First-principles data

- an isolated pair of neutral C and Sb atoms, lowest electronic state found, classical scattering by the repulsive part of the potential, by centre-of-mass energy: scalar-relativistic MP2 (remark: not checked against measurements) diffusion cross section at 100 eV 2.86 Å², diffusion cross section at 300 eV 1.62 Å², diffusion cross section at 1000 eV 0.775 Å², diffusion cross section at 3000 eV 0.336 Å²
- pair of neutral K and Lu atoms in vacuum, lowest electronic state found, classical scattering by the repulsive part of the potential, by centre-of-mass energy: scalar-relativistic MP2 (remark: not checked against measurements) diffusion cross section at 100 eV 4.26 Å², diffusion cross section at 300 eV 2.57 Å², diffusion cross section at 1000 eV 1.38 Å²
- pair of neutral Na and Os atoms in vacuum, lowest electronic state found, classical scattering by the repulsive part of the potential, by centre-of-mass energy: scalar-relativistic CCSD(T) (remark: not checked against measurements) diffusion cross section at 100 eV 3.66 Å², diffusion cross section at 300 eV 2.18 Å², diffusion cross section at 1000 eV 1.12 Å²
- pair of neutral Fe and Ir atoms in vacuum, lowest electronic state found, classical scattering by the repulsive part of the potential, by centre-of-mass energy: scalar-relativistic ωB97M-V (remark: not checked against measurements) diffusion cross section at 100 eV 4.00 Å², diffusion cross section at 300 eV 2.67 Å², diffusion cross section at 1000 eV 1.57 Å², diffusion cross section at 3000 eV 0.877 Å²
- an isolated pair of neutral V and Ga atoms, lowest electronic state found, classical scattering by the repulsive part of the potential, by centre-of-mass energy: scalar-relativistic CCSD(T) (remark: not checked against measurements; less sure, as one determinant describes the pair poorly) diffusion cross section at 100 eV 3.61 Å², diffusion cross section at 300 eV 2.15 Å², diffusion cross section at 1000 eV 1.09 Å², diffusion cross section at 3000 eV 0.564 Å²
- pair of neutral Cs and Au atoms in vacuum, lowest electronic state found, classical scattering by the repulsive part of the potential, by centre-of-mass energy: scalar-relativistic MP2 (remark: not checked against measurements; less sure, as one determinant describes the pair poorly) diffusion cross section at 1000 eV 2.32 Å², diffusion cross section at 3000 eV 1.29 Å²
- pair of neutral Be and Se atoms in vacuum, lowest electronic state found, classical scattering by the repulsive part of the potential, by centre-of-mass energy: scalar-relativistic PBE0 (remark: not checked against measurements) diffusion cross section at 100 eV 2.04 Å², diffusion cross section at 300 eV 1.06 Å², diffusion cross section at 1000 eV 0.457 Å², diffusion cross section at 3000 eV 0.174 Å²
- pair of neutral V and Os atoms in vacuum, lowest electronic state found, classical scattering by the repulsive part of the potential, by centre-of-mass energy: scalar-relativistic LDA (remark: not checked against measurements) diffusion cross section at 100 eV 3.81 Å², diffusion cross section at 300 eV 2.58 Å², diffusion cross section at 1000 eV 1.52 Å², diffusion cross section at 3000 eV 0.828 Å²
- pair of neutral B and I atoms in vacuum, lowest electronic state found, classical scattering by the repulsive part of the potential, by centre-of-mass energy: scalar-relativistic PBE0 (remark: not checked against measurements) diffusion cross section at 100 eV 2.95 Å², diffusion cross section at 300 eV 1.59 Å², diffusion cross section at 1000 eV 0.724 Å², diffusion cross section at 3000 eV 0.302 Å²
- pair of neutral Ru and Pd atoms in vacuum, lowest electronic state found, classical scattering by the repulsive part of the potential, by centre-of-mass energy: scalar-relativistic PBE0 (remark: not checked against measurements) diffusion cross section at 100 eV 4.64 Å², diffusion cross section at 300 eV 3.06 Å², diffusion cross section at 1000 eV 1.81 Å², diffusion cross section at 3000 eV 0.992 Å²
- pair of neutral Rb and Rh atoms in vacuum, lowest electronic state found, classical scattering by the repulsive part of the potential, by centre-of-mass energy: scalar-relativistic LDA (remark: not checked against measurements) diffusion cross section at 100 eV 4.52 Å², diffusion cross section at 300 eV 2.98 Å², diffusion cross section at 1000 eV 1.69 Å², diffusion cross section at 3000 eV 0.882 Å²
- pair of neutral Ge and Rb atoms in vacuum, lowest electronic state found, classical scattering by the repulsive part of the potential, by centre-of-mass energy: scalar-relativistic r2SCAN (remark: not checked against measurements) diffusion cross section at 100 eV 4.41 Å², diffusion cross section at 300 eV 2.63 Å², diffusion cross section at 1000 eV 1.42 Å², diffusion cross section at 3000 eV 0.747 Å²
- pair of neutral Ni and Te atoms in vacuum, lowest electronic state found, classical scattering by the repulsive part of the potential, by centre-of-mass energy: scalar-relativistic Hartree-Fock (remark: not checked against measurements) diffusion cross section at 100 eV 4.43 Å², diffusion cross section at 300 eV 2.82 Å², diffusion cross section at 1000 eV 1.53 Å², diffusion cross section at 3000 eV 0.812 Å²
- an isolated pair of neutral Zr and Lu atoms, lowest electronic state found, classical scattering by the repulsive part of the potential, by centre-of-mass energy: scalar-relativistic PBE0 (remark: not checked against measurements) diffusion cross section at 100 eV 4.87 Å², diffusion cross section at 300 eV 3.17 Å², diffusion cross section at 1000 eV 1.83 Å², diffusion cross section at 3000 eV 1.02 Å²
- pair of neutral K and Ag atoms in vacuum, lowest electronic state found, classical scattering by the repulsive part of the potential, by centre-of-mass energy: scalar-relativistic MP2 (remark: not checked against measurements) diffusion cross section at 100 eV 4.07 Å², diffusion cross section at 300 eV 2.48 Å², diffusion cross section at 1000 eV 1.35 Å², diffusion cross section at 3000 eV 0.667 Å²
- pair of neutral Ne and Si atoms in vacuum, lowest electronic state found, classical scattering by the repulsive part of the potential, by centre-of-mass energy: scalar-relativistic PBE0 (remark: not checked against measurements) diffusion cross section at 100 eV 2.20 Å², diffusion cross section at 300 eV 1.27 Å², diffusion cross section at 1000 eV 0.518 Å², diffusion cross section at 3000 eV 0.207 Å²